Simulation summary

Sn(NMe2)4 adsorbed on bare W(110), not dissociated, surface concentration 0.88E14 cm-2
functional: vdW-DF2
remark: at best metastable, as a reacted form is lower in r2SCAN+rVV10
shortest bond from adsorbate N to surface W: 2.31 Å